Simulation summary

Ag2 Ge1 S4 Sn1 [Pmn2_1], Ge on the Sn site / hybrid DFT (HSE06) / transition level ε(0/-2) measured from the VBM: 1.87 eV / transition level ε(0/-2) measured down from the CBM: 0.32 eV
Ir1 Mg5 Rh2 [I4/mmm], 193Ir nuclear gamma resonance (NGR) spectrum / DFT (r2SCAN) / quadrupolar splitting for Ir: 1.86 mm/s / principal component of the electric field gradient at the iridium site: 12.0 ×10²¹ V/m² / EFG asymmetry parameter η at the Ir site: 0.00
ZnGa2Te3S [P1] / r2SCAN+rVV10 and r2SCAN / h⁺ polaron eff. mass: 0.47 m_0
CoP2O6 [C2/c], at 300 K / r2SCAN+U / phonon frequency at 90% of cumulative κ_lat (grain size 100 nm): 218 cm⁻¹
Cd1 F6 Sn1 [R-3], Al replacing Sn, at the chemical potential limit most favorable to the defect / r2SCAN with HSE06 band edges (remark: further charges may be stable) / formation energy (charge 0, Fermi level at VBM): 1.07 eV
6H-BaTiO3, Nb replacing Ti, Wyckoff site 2a, x = 0, y = 0, z = 0 / DD-RSH-CAM (remark: further charges may be stable; The perfect crystal gains by a distortion that a defect or a carrier set off in another calculation, so it is probably unstable at 0 K, and these numbers are for the undistorted form) / transition level ε(+1/0) measured down from the CBM: 0.17 eV
Hg1 Mn1 Te2 [R3m] / r2SCAN+SOC / m_orb(Hg) for M ∥ c: 0.003 μB / mercury orbital moment m_orb for S ∥ a: 0.006 μB
Ag1 Ni1 O4 Pd1 [Imma] / DFT (r2SCAN) / spin-wave stiffness constant D: 262 meV Å² / exchange stiffness A: 1.3 pJ/m
monoclinic Ag3VO4, geometry optimized with r2SCAN / G₀W₀@r2SCAN, plus r2SCAN's shift by spin-orbit coupling / computed VBM–CBM gap: 2.18 eV
Ba1 H1 Na1 [P4/nmm] / r2SCAN+rVV10 / density of electronic states at ε_F: 0.24 per eV per atom
β-Sr2GeN2 / r2SCAN+SOC (remark: The undoped crystal's own electrons and holes change the coefficient by 10 μV/K or more up to 10²⁰ per cm³ at 300 K, up to 10²⁰ at 600 K and up to 10²⁰ at 900 K, and the second set's often at heavier doping and lower temperature too. Those values, of which some even have their sign reversed, hang on the overlap, and on giving electrons and holes the same relaxation time. r2SCAN can close a real gap. HSE06 gives these bands a gap of 0.01 eV) / undoped Seebeck coefficient α at 300 K (scattering rate ∝ DOS): 3 μV/K
ZrNiRhAu [Pmmm] / DFT (r2SCAN) / unsigned quadrupole coupling constant (QCC) of Au: 131 MHz / highest Au NQR frequency: 66.6 MHz